First-principles data

a shorted capacitor of polar (Pca21) Hf0.5Zr0.5O2 (111) between Ir(111) electrodes, 6 cation planes thick, ordered alloy, fcc Ir strained to fit the film, abrupt single-domain model, polarization counted from cubic fluorite, with 1/2 O removed and 1/2 F added for each outermost cation at its top interface, polarized away from the top interface; RPBE on r²SCAN+rVV10 geometries (remark: the same calculation in HSE06 missed its lab check); electron barrier (interface that the polarization points away from): 1.61 eV; electron barrier (interface that the polarization points toward): 2.02 eV; hole barrier (interface that the polarization points away from): 2.50 eV; hole barrier (interface that the polarization points toward): 2.10 eV
monoclinic HfO2 (space group P21/c), In on Hf's site next to Si on Hf's site, charge 0, spin 1/2, about C1 symmetry, nucleus: O with 1 O at 2.10 Å and 3 Hf at 2.10 to 2.16 Å, 2.1 Å from the atom with the most spin; r²SCAN on HSE06 geometries (remark: a lower, rearranged state exists; in a test radical the isotropic part was over 25% off the all-electron value); isotropic ¹⁷O hyperfine coupling a: -97.1 MHz; axial ¹⁷O hyperfine coupling b (A∥ = a + 2b): -74.1 MHz
bare Cu2O(111), reaction WF6 → WF5* + F* (dissociative adsorption), 1.24 nm² supercell; transition-state theory on rev-vdW-DF2//r²SCAN+rVV10 (remark: r2SCAN+rVV10 missed its lab check on barriers; other bonds change too); log10 of the rate constant of crossing the barrier in s⁻¹ (from the adsorbed state, 100 °C): 11.7; log10 of the rate constant of crossing the barrier in s⁻¹ (from the adsorbed state, 200 °C): 11.9; log10 of the rate constant of crossing the barrier in s⁻¹ (from the adsorbed state, 300 °C): 12.1; log10 of the rate constant of crossing the barrier in s⁻¹ (from the adsorbed state, 400 °C): 12.2
the aqueous reaction NH2OH + SiH(OH)(SiH3)2 → SiH(OH)(ONH2)(SiH3) + SiH4, undissociated molecules at 1 mol/L in pure water, no explicit solvent; r²SCAN-D4/SMD//B3LYP-D4 (remark: checked against only a few measurements); Gibbs energy of reaction at 25 °C: -93.6 kJ/mol
bixbyite In2O3, substitutional rhodium impurity at the indium site (Rh_In), In site with 6 O ligands, mean bond length 2.18 Å, net spin moment 1 μB when the charge is +1 and 0 μB when it is 0; HSE06 + one-dimensional multiphonon theory (remark: the host also self-traps holes; such values missed their lab check badly, and real capture can be far faster); direct multiphonon capture cross-section at 300 K (hole capture at charge 0): 1e-17 cm²; direct multiphonon capture cross-section at 150 K (hole capture at charge 0): 6.4e-18 cm²; direct multiphonon capture cross-section at 450 K (hole capture at charge 0): 2.2e-17 cm²; direct multiphonon capture coefficient at 300 K (hole capture at charge 0): 5.4e-11 cm³/s; activation energy of the capture cross-section near 300 K (hole capture at charge 0): 0.04 eV
aqueous-phase scission of the Si-C linkage by F⁻ in the SiF3-CH3 cluster representing a low-κ organosilicate dielectric, 6 additional explicit water molecules, 1 M etchant, associative mechanism; r²SCAN-D4/SMD//B3LYP-D4 (remark: this method missed its lab check); Gibbs energy of the reactant complex relative to the separated reactants (25 °C): 16.9 kJ/mol; Gibbs energy of the first intermediate relative to the separated reactants (adduct, 25 °C): -6.3 kJ/mol; Gibbs energy of the second intermediate relative to the separated reactants (adduct, 25 °C): 8.8 kJ/mol; Gibbs energy of the third transition state relative to the separated reactants (Si-C breaks and H transfer, 25 °C): 101.7 kJ/mol; Gibbs energy of the product complex relative to the separated reactants (25 °C): -107.4 kJ/mol
hydroxylated (101) face of α-cristobalite SiO2 with 4.9 OH nm⁻² present as single silanols, band of the bend of OH bonded to Hf and Si (one mode per cell) at the reacting site after the step O-HfI3* + H → O-HfI2* + HI (earlier: HfI4 binds at O-H and loses I as HI), cell area 1.6 nm²; rev-vdW-DF2 (remark: not checked against measurements; the product may have lower forms); infrared intensity (per cell, field normal to the surface): 86 km/mol
surface reaction of adsorbed NH3 with adsorbed I, giving adsorbed NH2 and HI, on the mixed Sc/Si-terminated (010) face of ScSi with axes ordered c < a < b; RPBE//rev-vdW-DF2 (remark: not checked against measurements); reaction energy (each species adsorbed separately): 1.80 eV
diamond cubic Si (space group Fd-3m, #227), boron–nickel defect pair (B_Si–Ni_i), charge 0, spin 1/2, about Cs symmetry, nucleus: Ni with 1 B at 2.10 Å and 7 Si at 2.44 to 2.77 Å, part of the defect and with the most spin; DD-PBE0 on HSE06 geometries (remark: another electronic state than HSE06's); net spin on the atom (in its Voronoi cell): 0.169 electrons
Al2SiO5 (amorphous), one Kr atom, min.-energy site, 1 cell, d(center–nearest atom) = 2.55 Å in pristine glass, min. contact d(Kr···O) = 2.76 Å; r²SCAN on r²SCAN+rVV10 geometries (remark: not checked against measurements; a learned potential made the glass; bonds of the glass change; counted from a lower form of the glass); solution energy (from the free gas, negative if bound): 1.57 eV
bare monoclinic ZrO2(-111), ordered monolayer of the carboxylic acid C13H10O2 (R-COOH → RCOO* + H*, R = biphenyl-4-yl, H* on a surface anion), 2.25 molecules per nm², 1 per cell; rev-vdW-DF2 (remark: this kind of calculation missed its lab check; such changes were mostly too negative); change in work function on coating (the step in the vacuum level, with no band bending): -1.11 eV
Ru(0001), with a quarter layer of O in hcp hollows (2×2), band of the symmetric Ru-C stretch of CH3 bonded to three Ru (one mode per cell) at the reacting site after the step AlMe3 → AlMe2* + Me*, 1.0 nm² cell; rev-vdW-DF2 (remark: the product may have lower forms); mean length of the stretching bonds: 2.329 Å
Al atom occupying an Hf site in amorphous Hf41Si11N48, site-averaged; r2SCAN (remark: not checked against measurements; a learned potential made the glass; some hops differ from the host atom's; only 2 sites gave a value; sites were chosen for an easy hop of the host's atom); binding energy to a neighbouring Hf vacancy (positive if they attract): -0.09 eV
amorphous In-Zn mixed oxide with a molar In-to-Zn ratio of 2:1, O atom (bonded to 3 In and 1 Zn; 2.67 Å from the defect) at an O vacancy with one H 2.5 Å away (charge -1; as H on metal; the missing O was bonded to 4 In; the metals nearest to the vacant site are In at 1.6 Å, In at 1.9 Å, In at 2.4 Å, In at 2.6 Å and Zn at 3.6 Å); r2SCAN (remark: not checked against measurements; a learned potential made the glass; it may ionize in a larger cell; metals trap two of the electrons, and in HSE06 such forms are almost never as stable as charge +1; without the cell's charged background, about 0.2 eV higher per unit of positive charge; with the core hole its sign may differ); initial-state O 1s binding-energy shift (relative to its element's mean in the defect-free film): 0.13 eV; initial-state O 1s binding-energy shift (relative to the same atom without the defect): 0.37 eV
Ce-alloyed polar Pca2₁ Hf0.5Zr0.5O2 with Ce on 12.5% of cation sites, film constrained in plane to the (001) net of the polar phase, biaxially strained by +2%, own lowest-energy orientation, alloy modeled by one Hf14Zr14Ce4O64 SQS; r²SCAN+rVV10; effective coordination number of O: 3.3; mean bond length of O: 2.160 Å
amorphous In-Ga-Zn-O (In:Ga:Zn = 5:1:3), In atom (with a share of the trapped electrons; neighbours O at 2.12, 2.15, 2.17 and 2.21 Å; nearest metal In at 2.91 Å; 3.73 Å from the defect) at an O vacancy holding one H (charge -1; as H on metal; the missing O was bonded to 2 In and 2 Zn; nearest metals Zn at 1.7 Å, Zn at 2.0 Å, In at 2.3 Å, In at 2.4 Å and Ga at 3.5 Å); r2SCAN (remark: such values missed their lab check, which had only other elements; a learned potential made the glass; it may ionize in a larger cell; metals trap two of the electrons, and in HSE06 such forms are almost never as stable as charge +1); quadrupole coupling C_Q of ¹¹⁵In: -104 MHz; field-gradient asymmetry η: 0.15
extra H atom at an interstitial site near the amorphous La2O3/amorphous SiO2 interface, 3.0 Å deep in amorphous La2O3 measured from interface 2, +1 state with 1 La and 1 O neighbours, -1 state with 3 La neighbours, EF = E_VBM of a-La2O3, relative to free H2 molecules; HISS (remark: one site in one model; its depth differs with its charge; not checked against measurements); formation energy (charge +1): -3.97 eV; formation energy (charge -1): 3.42 eV
4H-SiC (space group P63mc), As on Si's site next to vanadium (V, which isn't a vacancy) on Si's site, 4H polytype, charge 0, spin 1, on the hexagonal site of Si and the quasi-cubic site of Si, about Cs symmetry, nucleus: Si with 4 C at 1.84 to 1.90 Å, 3.09 Å from the atom with the most spin, mean of 2 alike; PBEsol on HSE06 geometries (remark: the isotropic part lacks core polarization); isotropic ²⁹Si hyperfine coupling a: -19.6 MHz; axial ²⁹Si hyperfine coupling b (A∥ = a + 2b): -0.84 MHz
Si/Ir(100) (single adatom); RPBE (remark: the same calculation in r2SCAN+rVV10 missed its lab check on barriers); hopping diffusion barrier in the easiest direction: 1.177 eV; barrier for exchange with a surface atom: 1.064 eV
TaN (space group P-62m, #189), interstitial carbon (C_i) diffusion, in its equilibrium configuration C kicks out a host N atom and occupies its site; PBEsol on rescaled r²SCAN geometries (remark: not checked against measurements; the lowest interstitial has a host atom off its site, which may take a high barrier to reach; in the undisturbed crystal it would dissolve less, bind to vacancies much more strongly and perhaps move faster; a lower path may have been missed; reaching this path from the most stable site may cost more); migration barrier for diffusion in three dimensions (without zero-point energy): 4.85 eV; migration barrier for diffusion in three dimensions (with zero-point energy from r2SCAN): 4.83 eV
adsorbate-free Pt(111), surface Pt atom (bonded to 9 Pt, and to C of the adsorbate; 0.1 Å above the adsorbate-free surface's top heavy atom; one of 3 alike) beside the adsorbed product of the step CCTBA → CO* + C11H10Co2O5* (CCTBA dissociates at its Co-C bond), θ = 0.94 nm⁻²; r²SCAN on r²SCAN+rVV10 geometries (remark: the program warned about the relaxation's electronic state; the product may have lower forms); Bader charge of Pt (ground state): 0.06 e; Bader charge of Pt (with the core hole, counting its charge): 0.12 e; range of the initial-state Pt 4f7/2 shifts over the like atoms (highest less lowest): 0.07 eV
adsorbate-free Ta(110), surface Ta atom (bonded to H and 10 Ta; level with the adsorbate-free surface's top heavy atom; one of 2 alike) beside reacted MgCp2 (split into C10H8Mg (on Ta) and 2 × H (on Ta)), θ = 0.81 nm⁻²; r²SCAN on r²SCAN+rVV10 geometries (remark: other products may be lower); Bader charge of Ta (ground state): 0.09 e; Bader charge of Ta (with the core hole, counting its charge): -0.62 e; range of the initial-state Ta 4f7/2 shifts over the like atoms (highest less lowest): 0.06 eV
PtSSe on PtSe2 with the Se plane at the interface (Se-Pt-S upward), AbC BcA stacking, stacking notation starts at the bottom, capitals mark anions, common in-plane lattice imposed on the layers; LDA (remark: not checked against measurements); valence band maximum relative to the vacuum above: -6.083 eV; conduction band minimum relative to the vacuum above: -5.345 eV
CH3OH* → CH2OH* + H* on Mo(110) precovered with 8.0 O/nm², surface cell area 1.12 nm²; harmonic transition-state theory on rev-vdW-DF2 (remark: this method missed its lab check on clean surfaces' barriers); log10 of the forward rate constant in s⁻¹ (200 °C): 1.7; log10 of the forward rate constant in s⁻¹ (300 °C): 3.5; log10 of the forward rate constant in s⁻¹ (400 °C): 4.8; log10 of the backward rate constant in s⁻¹ (300 °C, per site at unit coverages): 3.1
substitutionally Br-doped w-CdS (P6₃mc), Br_S at 1.39% site fraction of the S sublattice, 2.8×10²⁰ cm⁻³, periodic doping, neutral charge state, lattice vectors held at pristine r2SCAN+rVV10 values, SOC off; r2SCAN (remark: not checked against measurements); band velocity relative to the undoped band's (corrected for the array's band folding, at the Fermi surface): 1; spectral weight kept by the unfolded band (at the Fermi surface): 99 %; share of the band on Br (at the Fermi surface): 0.6 %; share of the band on the replaced atom before doping (at the Fermi surface): 0.7 %
SH/H-terminated Ge(100)-(2×1) (one of each per dimer, all SH on the same side of the dimer row), band of the Hf-Cl stretch of Cl bonded to Hf (the lower in wavenumber of 2 such; one mode per cell) at the reacting site after the step S-H* + HfCl4 → S-HfCl3* + HCl, cell area 1.3 nm²; rev-vdW-DF2 (remark: the product may have lower forms); mean length of the stretching bonds: 2.400 Å
wurtzite AlN, calcium–hydrogen defect pair (Ca_Al–H_i), charge 0, atom: N with 1 H at 1.02 Å, 3 Al at 1.93 to 1.94 Å and 1 Ca at 2.23 Å, 1.0 Å from the defect; PBEsol ΔSCF on r²SCAN geometries (remark: such values missed their lab check); core-level N 1s binding-energy shift (relative to the perfect crystal): 1.19 eV
HfZrO4 (space group Pc), vacancy of O next to a vacancy of Zr, on the O site with 2 Hf + 1 Zr neighbours at a mean 2.11 Å, net spin 0 μB at charge +2 and 1 μB at charge +1, in a metastable form at charge +2; HSE06 + one-dimensional multiphonon theory (remark: a lower electronic state was found; one charge would lose its carrier to a band; one vibration describes it poorly; the host also self-traps holes; such values missed their lab check badly, and real capture can be far faster); direct multiphonon capture cross-section at 300 K (hole capture at charge +1): 2.9e-24 cm²; direct multiphonon capture cross-section at 450 K (hole capture at charge +1): 1.6e-21 cm²; direct multiphonon capture coefficient at 300 K (hole capture at charge +1): 2.2e-17 cm³/s
cubic GaAs, selenium–vacancy defect pair (Se_As–V_Ga), charge 0, spin 1, about Cs symmetry, nucleus: As with 3 Ga at 2.44 to 2.47 Å, 3.63 Å from the atom with the most spin; HSE06 (remark: the ground state is unsure); quadrupole coupling eQVzz/h of ⁷⁵As: 42.0 MHz; field-gradient asymmetry η: 0.70; net spin on the atom (in its Voronoi cell): 0.246 electrons; net s spin on the atom (in its PAW sphere): 0.023 electrons; net p spin on the atom (in its PAW sphere): 0.121 electrons; net d spin on the atom (in its PAW sphere): 0.001 electrons
vapor-phase conversion of WOF4 and BCl3 into WOClF3 and BCl2F by exchange of ligands; r²SCAN-D4//ωB97X-D3(BJ) (remark: not checked against measurements); reaction enthalpy at 298 K: -34.4 kJ/mol
amorphous In-Ga-Zn-O (In:Ga:Zn = 2:3:1), Ga atom (bonded to 4 O at 1.83 to 1.88 Å) (the higher in coupling of 2 such), pristine structure from quench run 8; LAK on r²SCAN geometries (remark: such values missed their lab check; a learned potential made the glass); quadrupole coupling C_Q of ⁷¹Ga: 20.5 MHz
alpha-Al2O3, substitutional manganese impurity at the aluminum site (Mn_Al), charge -1, spin 5/2, about C3 symmetry, nucleus: Mn with 6 O at 1.99 to 2.21 Å, part of the defect and with the most spin; DD-PBE0 on HSE06 geometries (remark: not checked against measurements); quadrupole coupling eQVzz/h of ⁵⁵Mn: 33.5 MHz